First-principles data

crystal & space group & case & functional & remark & result & measured \\
\hline
Nb2In & I4/mmm & V substituting for Nb, 1 in 18 & HSE12s & - & near-Fermi-level density of states (DOS, window half-width ≈ 0.4 eV) 0.594 states/eV per atom & - \\
BaAuZn$_{2}$Ga & No. 107 & hafnium substituting for barium, substituted fraction x = 1/5 & PBEsol & - & near-Fermi-level density of states (DOS, window half-width ≈ 0.4 eV) 0.460 states/eV per atom & - \\
LaYAl$_{2}$ & No. 123 & lead substituting for aluminum, substituted fraction x = 1/16 & HSE12 & - & near-Fermi-level density of states (DOS, window half-width ≈ 0.4 eV) 0.333 states/eV per atom & - \\
CrMo$_{2}$CN$_{2}$ & No. 187 & - & PBEsol & - & near-Fermi-level density of states (DOS, window half-width ≈ 0.4 eV) 0.561 states/eV per atom & - \\
Hf$_{3}$AlN$_{2}$ & No. 194 & neutral aluminum antisite on the hafnium site (6-fold site), 48-site supercell & r2SCAN & - & near-Fermi-level density of states (DOS, window half-width ≈ 0.4 eV) 0.348 states/eV per atom & - \\
Fe3Al & Fm-3m & - & PBEsol & - & near-Fermi-level density of states (DOS, window half-width ≈ 0.4 eV) 1.039 states/eV per atom; electron spin polarization in an energy window around E$_{F}$ -21.04 %; largest local spin magnetic moment μ$_{spin}$ 2.307 μB & ordered moment 2.14 μB (for Fe, Fe I site) \\
Hf$_{2}$ZrN$_{2}$ & No. 160 & - & v2-sregTM & - & near-Fermi-level density of states (DOS, window half-width ≈ 0.4 eV) 0.393 states/eV per atom & - \\
TaTi5C4Si2 & P-3m1 & - & mBEEF & - & near-Fermi-level density of states (DOS, window half-width ≈ 0.4 eV) 0.306 states/eV per atom & - \\
MgV2Ga4 & I4/mmm & neutral Mg vacancy, 28-atom cell & SOGGA11 & - & near-Fermi-level density of states (DOS, window half-width ≈ 0.4 eV) 0.583 states/eV per atom & - \\
TaMoIr$_{2}$ & No. 123 & neutral missing iridium atom, 32-site supercell & PBEsol & - & near-Fermi-level density of states (DOS, window half-width ≈ 0.4 eV) 0.785 states/eV per atom & - \\
TiWNi2Si2 & P21/m & Cu substituting for Ni (site 2 of 2), 1 in 8 & v2-sregTM & - & near-Fermi-level density of states (DOS, window half-width ≈ 0.4 eV) 0.585 states/eV per atom & - \\
Fe3Co4NiB4 & Cmm2 & Ag substituting for Fe (next to 4 B, 8 Co, 1 Fe and 2 Ni), 1 in 9 & PBEsol & - & near-Fermi-level density of states (DOS, window half-width ≈ 0.4 eV) 0.890 states/eV per atom; electron spin polarization in an energy window around E$_{F}$ -34.90 %; total magnetization of the cell 25.05 μB; largest local spin magnetic moment μ$_{spin}$ 1.996 μB & - \\
Zr$_{5}$SnSb$_{2}$ & No. 15 & - & AM05 & - & near-Fermi-level density of states (DOS, window half-width ≈ 0.4 eV) 0.800 states/eV per atom & - \\
Mg$_{6}$MnFeO$_{8}$ & No. 123 & - & r2SCAN & doubtful: the run may have ended in a false, metastable or unconverged electronic or spin state & near-Fermi-level density of states (DOS, window half-width ≈ 0.4 eV) 0.164 states/eV per atom & - \\
V$_{5}$P$_{3}$ & No. 193 & antimony substituting for phosphorus, substituted fraction x = 1/12 & HSE03+SOC & - & near-Fermi-level density of states (DOS, window half-width ≈ 0.4 eV) 0.644 states/eV per atom & - \\
V$_{3}$Co & No. 223 & gold substituting for cobalt, substituted fraction x = 1/8 & HSE06 & - & near-Fermi-level density of states (DOS, window half-width ≈ 0.4 eV) 0.682 states/eV per atom & - \\